DFT results

ZrMoTe8(100) surface (space group P422, #89), t_film = 19.4 Å by DFT-PBE -> N(E) within ~0.2 eV of EF 0.580 states/eV per atom
rock-salt YSb (space group Fm-3m), (001) surface, 18.4 Å film by r²SCAN+rVV10 -> N(E) within ~0.2 eV of EF 0.088 states/eV per atom
ZrSe2 (zirconium diselenide) (space group P6_3/mmc, #194), freestanding sheet, number of layers: 5 by DFT (LDA) (remark: doubtful) -> N(E) within ~0.2 eV of EF 0.212 states/eV per atom
YNi2Ge2(100) surface (space group I4/mmm, #139), t_film = 8.1 Å by DFT (LDA) -> N(E) within ~0.2 eV of EF 0.675 states/eV per atom
umangite (Cu3Se2) by DFT-PBEsol -> N(E) within ~0.2 eV of EF 0.827 states/eV per atom
CoAl (space group R-3m) by revPBE -> N(E) within ~0.2 eV of EF 0.901 states/eV per atom, avg. Fermi velocity vF 3.305 10⁵ m/s, spin polarization near the Fermi level -43.46 %, largest on-site spin moment 0.742 μB
Ni2GaAs(100) surface (space group Pmn2_1, #31), t_film = 6.9 Å by DFT-PBEsol -> N(E) within ~0.2 eV of EF 0.541 states/eV per atom
FeCoB (space group Fmmm, #69) by DFT-r2SCAN -> N(E) within ~0.2 eV of EF 0.535 states/eV per atom, spin polarization near the Fermi level -52.71 %, largest on-site spin moment 2.321 μB